We ran GGA-PBEsol on LaPd2GeSi (I4mm) and found that its calculated band gap is 0.00 eV. We ran r2SCAN+D4 on ZnIn2Se4 (zinc indium selenide) (P-42m, No. 111) (ε_biax = +2% in the (001) plane, all other strains zero) and found that its calculated band gap is 1.30 eV. As measured, unstrained ZnIn2Se4 (defect chalcopyrite, I-4) has a band gap of 1.82 eV (photoelectric). We ran r²SCAN on AuInTi (F-43m, No. 216) (ε_biax = +3% in the (001) plane) and found that its calculated band gap is 0.40 eV. When ordered BeSe0.4Te0.6 (I-4m2, No. 119) is calculated with sX-LDA, the calculated band gap is 2.22 eV. We ran HSE on Ag2Ge2Sr (I4/mmm, No. 139) (at the lattice parameters of SrNi2Ge2) and found that its calculated band gap is 0.00 eV. We ran LDA (VWN) on ZrHf2S2Se4 (P-3m1) and found that its calculated band gap is 0.21 eV. We ran HISS on Zr4AlAsN2 (P-6m2) (on the lattice of Ti4AlAsN2) and found that its calculated band gap is 0.00 eV. When PbHgZn2S4 (R3m) (on the lattice of CdHgZn2S4) is calculated with HSE, the calculated band gap is 1.80 eV. We ran HSE on Ga4O8Ti (C2/m, No. 12) and found that its calculated band gap is 4.32 eV. When CHf2N2Ti (I4/mmm, No. 139) is calculated with LAK, the calculated band gap is 0.00 eV. When BaLi4Sb4Sr3 (C2/m, No. 12) is calculated with GW (G0W0@r2SCAN), the calculated band gap is 1.69 eV. We ran DD-RSH-CAM on Ga2AlP2Sb (Imm2) and found that its calculated band gap is 1.37 eV. We ran MN12-SX on F6In2MnZn (Fm-3m, No. 225) and found that its calculated band gap is 3.66 eV. We ran r²SCAN on Lu2O4S3Sc2 (Amm2, No. 38) and found that its calculated band gap is 2.17 eV. When CsRb2Au3Bi2 (R-3m) is calculated with MS0, the calculated band gap is 1.22 eV. When Au2In3Ag (P-4m2) is calculated with HISS, the calculated band gap is 0.00 eV. We ran TPSSh on GaInNa2Se4 (I-42m, No. 121) and found that its calculated band gap is 1.62 eV. We ran PBE0 on Ca3P2 (P-3m1) and found that its calculated band gap is 2.26 eV. When Au4Cr (C2/m, No. 12) (ε_biax = +4.5% in the (001) plane, all other strains zero) is calculated with HISS, the calculated band gap is 0.00 eV. When SeS2 (selenium disulphide) (P1, No. 1) is calculated with HSE06+D3, the calculated band gap is 2.82 eV. When Ti2TaS5Se (P3m1) is calculated with HSE06+D3(BJ), the calculated band gap is 0.00 eV. We ran LAK on half-Heusler PtSnTi and found that its calculated band gap is 1.03 eV. We ran DFT-LDA on Ag2O6TeZr (R3, No. 146) and found that its calculated band gap is 0.83 eV. We ran GGA-PBEsol on lime (CaO) (under an applied pressure of 8 GPa) and found that its calculated band gap is 3.48 eV. In the lab, CaO (Fm-3m) at ambient pressure shows a band gap of 6.9 eV (direct, optical).